First-principles data

At the DFT-r2SCAN level, Pb$_{3}$SnS$_{2}$Se$_{2}$ [P4/mmm] shows an E$_{f}$ of -0.59 eV atom⁻¹.
At the DFT-PBEsol level, a neutral Mg-on-Zn antisite (MgZn) (site 2 of 5) in ordered Mg$_{0.25}$Cd$_{0.125}$Zn$_{0.625}$O [R3m] (48-atom supercell, elemental reference states) shows an energy of formation of -2.35 eV.
According to DFT-PBEsol, the (11-20) surface of InAl3P3Sb [R3m] (10.1 Å film) has an electron affinity of 4.55 eV.
At the SOGGA level, tetragonal BeAg2SnTe4 [#121] (remark: doubtful: it includes the strain energy of another functional's geometry) shows an E$_{f}$ of -0.07 eV atom⁻¹.
According to DFT-HSE06, an ordered Hf$_{0.8}$Ti$_{0.2}$C(100) slab [I4/m] (10.8 Å thick) has a mean density of states in a window of roughly ±0.2 eV centred on E$_{F}$ of 0.146 states/eV per atom.
According to DFT-HSE06, the (100) surface of CoPt2Ni [I4/mmm] (3.8 Å film) (remark: doubtful: the cells may be in different spin or electronic states, so their differences needn't come from the stated change) has a magnetic moment of 1.12 Bohr magnetons per atom.
According to DFT-HSE06, a neutral O interstitial defect (O$_{i}$) in La$_{3}$SnSb$_{2}$ [Immm] (30 atoms per supercell) has a mean density of states in a window of roughly ±0.4 eV centred on E$_{F}$ of 0.439 states/eV per atom.
According to DFT-PBEsol, a neutral Ar interstitial defect (Ar$_{i}$) in Na$_{2}$ZrF$_{6}$ (sodium hexafluorozirconate(IV)) [P-31m] (27-atom supercell, elemental reference states) has an energy of formation of 1.75 eV.
At the PET-OMat-S (machine-learned potential) level, the (110) surface of PdCuZnAl [F-43m] (10.6 Å film) shows a surface energy γ of 1.10 J m-2.
At the PET-OMat-S (machine-learned potential) level, an ordered In$_{0.2}$Ga$_{0.8}$As(010) slab [Cm] (8.1 Å thick) shows a surface energy γ of 0.51 J m-2.
According to revTPSS, the (010) surface of LiAlSe2 [Pna21] (16.5 Å film) has an electron affinity of 3.05 eV.
At the BEEF-vdW level, Cs$_{2}$MgSn [Cmcm] shows a G$_{VRH}$ of 4.34 GPa, a VRH Young's modulus of 11.23 GPa, a highest Gamma-point phonon wavenumber of the calculated cell of 274.3 cm^-1, a ν$_{H}$ of 0.293, a polycrystalline longitudinal sound velocity of 2.107 km s⁻¹ and a transverse elastic wave velocity in the polycrystal of 1.139 km s⁻¹.
At the DFT-HSE06 level, Mg2Ga2AlVS6Se2 [Cm] (remark: doubtful: it includes the strain energy of another functional's geometry) shows a ΔH$_{mix}$ relative to MgGaAlS$_{3}$Se (Cm) and MgGaVS$_{3}$Se (Cm) of -0.480 meV atom⁻¹.
According to DFT-HSE06, a LaIrAl$_{2}$(11-20) slab [R3m] (6.5 Å thick) (remark: doubtful: it includes the strain energy of another functional's geometry) has a surface energy γ of 1.36 J m-2.
At the DFT-HSE06 level, a neutral Se-on-Cr antisite (SeCr) in CrAsSe [Pca2$_{1}$] (24 atoms per supercell) shows a calculated maximum bandgap in the neighbourhood of the Fermi energy of 0.816 eV, a calculated energy separation between the highest filled and lowest empty states of 0.000 eV, a net spin magnetisation per cell of 20 μ_B and a largest atomic spin magnetic moment of 3.168 μ_B.
According to DFT-r2SCAN, Nb$_{2}$MoAlC$_{2}$ [P3m1] has a lattice parameter a of 3.090 Å and a length of lattice vector c of 19.02 Å.